DFT results

With DFT (PBEsol), we obtain for AgBiF4 (I41md) a mean electron mass of 2.07 m_e. Calculations on substitutional tantalum on the selenium site (site 2 of 2) in γ-InSe (R3m) (on 1 of 14 sublattice sites) with LC-ωPBE (remark: doubtful) yield a theoretical widest gap near the Fermi level of 5.131 eV and a theoretical gap between filled and empty levels of 5.131 eV. Measurements on undoped InSe (γ, R3m) find a band gap of 1.26 eV (single crystal, 300 K, direct). Calculations on the (110) surface of Ga-III (I4/mmm) (9.9 Å film) with DFT (PBEsol) yield a density of states within about 0.2 eV of the Fermi level of 0.442 states/eV per atom. Calculations on substitutional zinc on the copper site in Cu1 F6 Fr2 (Fm-3m) (on 1 of 4 sublattice sites) with DFT (r2SCAN) (remark: doubtful: the cells may differ in a second way, such as a distortion that only some of them made, so their differences needn't come from the stated change) yield a density of states within about 0.4 eV of the Fermi level of 0.262 states/eV per atom and a spin polarisation near the Fermi level of 96.01 %. Calculations on the (100) surface of K2CdSnS4 (I-4) (18.1 Å film) with DFT (PBEsol) yield an electron affinity of 4.03 eV. With DFT (PBEsol), we obtain for a (100) slab of In2 Pd1 (I4/mcm) (6.5 Å thick layer) a surface energy of 0.98 J/m2. With r2SCAN+SOC, we obtain for a (001) slab of Ag1 Au2 (I4/mmm) (12.3 Å thick layer) a surface energy of 0.93 J/m2. With hybrid DFT (HSE06), we obtain for Ta4AlC3 MAX phase a density of states within about 0.4 eV of the Fermi level of 0.267 states/eV per atom. Calculations on substitutional platinum on the tungsten site in beta-WSi2 (on 1 of 9 sublattice sites) with hybrid DFT (HSE06) yield a substitution energy of 2.08 eV. Calculations on substitutional lithium on the molybdenum site in CuMoO4-III (on 1 of 4 sublattice sites) with vdW-DF2 (remark: not the ground state; doubtful: it includes the strain energy of another functional's geometry) yield a substitution energy of 7.78 eV. With PBEsol+DMFT, we obtain for Zn2VO4 (Imma) a largest lasting moment of a d shell in the paramagnet of 0.993 μB and a largest instantaneous moment of a d shell of 1.542 μB. Calculations on a (11-20) slab of Bi1 C2 Ge1 Hf4 (P-6m2) (8.3 Å thick layer) with DFT (r2SCAN) yield a work function of 3.87 eV. Calculations on substitutional indium on the silicon site in Cd1 Li2 S4 Si1 (I-4) (on 1 of 4 sublattice sites) with SCAN yield a theoretical widest gap near the Fermi level of 3.451 eV and a theoretical gap between filled and empty levels of 0.000 eV. In experiments on undoped Cd1 Li2 S4 Si1 (orthorhombic, Pmn21), the band gap is 3.76 eV. With DFT (r2SCAN), we obtain for substitutional tantalum on the calcium site in Ca1 Cu2 Zn3 (P6/mmm) (on 1 of 6 sublattice sites) a lattice constant a of 5.123 Å, a lattice constant c of 4.120 Å, a mean distance from the doped site to its 18 nearest neighbours of 3.089 Å and a change in volume per atom of -2.721 %. Calculations on a neutral magnesium vacancy defect in ordered Mg0.25Cd0.75O (Cmmm) (pure-element reservoirs, 32-atom supercell) with SCAN (remark: doubtful: it includes the strain energy of another functional's geometry) yield a defect formation energy of 7.27 eV. With HSE06+D3(BJ), we obtain for a two-dimensional structure of ordered BiOBr0.5I0.5 (P4mm) (N = 2 layers) a theoretical smallest direct gap of 2.817 eV and a hole mass (harmonic mean over directions) of 0.444 m_e. Calculations on In2AlN3 (I-4m2) with DFT (r2SCAN) yield a volume of 13.7 Å³/atom. Calculations on a (010) slab of Bi2 Cl1 S4 Sc1 (C2/m) (7.8 Å thick layer) with DFT (r2SCAN) yield an ionization energy of 6.56 eV. With DFT (PBEsol), we obtain for YMoN3 (Ama2) a lowest optical phonon at the zone centre (negative if imaginary) of 74.50 cm⁻¹. With r2SCAN+rVV10, we obtain for a neutral oxygen vacancy defect in F2 Mn1 O6 S2 (P-3) (pure-element reservoirs, 33-atom supercell) a defect formation energy of 2.69 eV. With SevenNet-l3i5 (machine-learned potential), we obtain for Be1 Hg1 Te5 Zn3 (P1) a transverse speed of sound in a polycrystal of 1.796 km/s and an elastic Debye temperature of 193.7 K. Calculations on substitutional hafnium on the ytterbium site (9-fold site) in Ag3 Yb5 (Fmmm) (on 1 of 20 sublattice sites) with DFT (PBEsol) (remark: doubtful) yield a substitution energy of 1.38 eV. Calculations on substitutional vanadium on the chromium site in A15 Cr3Rh (Pm-3n) (on 1 of 24 sublattice sites) with DFT (PBEsol) (remark: doubtful) yield a net spin moment of the cell of 0.469 μB and a largest spin moment on one atom of 0.390 μB. With optB88-vdW, we obtain for a neutral strontium vacancy defect in Co2 N2 Sr1 (I4/mcm) (supercell size: 30 atoms) a theoretical gap between filled and empty levels of 0.000 eV. With DFT (r2SCAN), we obtain for substitutional sulfur on the arsenic site (6-fold site) in As2 Ca1 Sr1 Zn1 (Cmc2_1) (on 1 of 12 sublattice sites) (remark: doubtful) a substitution energy of -0.23 eV. With DFT (PBEsol), we obtain for a neutral chromium-on-tungsten antisite defect in Cr1 Mn4 W1 (F-43m) (pure-element reservoirs, 24-atom supercell) (remark: doubtful: the cells may differ in a second way, such as a distortion that only some of them made, so their differences needn't come from the stated change) a defect formation energy of 0.65 eV. Calculations on Cu5 Mg1 (C2/m) with hybrid DFT (HSE06) yield a density of states within about 0.2 eV of the Fermi level of 0.245 states/eV per atom. Calculations on a (100) slab of Au2 N1 Sr4 (I4/mmm) (10.1 Å thick layer) with DFT (PBEsol) yield a mean distance to the nearest neighbour of 2.680 Å, a distance between the film's outermost nuclei of 7.883 Å and a shortest distance between two atoms of 2.384 Å. With hybrid DFT (HSE06), we obtain for a (11-20) slab of Ag3 Co1 Cu2 (P3m1) (8.2 Å thick layer) a net moment of 0.32 μB/atom. With DFT (PBEsol), we obtain for Co6 Ge4 Si1 Sn1 (P6/mmm) (remark: doubtful: the cell and its end members may not have kept one structure) an energy of mixing from SnCo3Ge2 and SiCo3Ge2 in the P6/mmm structure of 21.02 meV/atom. Calculations on a (100) slab of Cd2 Hg1 S2 Se1 (Cmc2_1) (18.9 Å thick layer) with hybrid DFT (HSE06) yield an electron affinity of 4.48 eV. Calculations on a neutral H interstitial in RbVOBr4 (C2) (28-atom cell) with r2SCAN+D3(BJ) yield a theoretical widest gap near the Fermi level of 0.452 eV and a theoretical gap between filled and empty levels of 0.452 eV.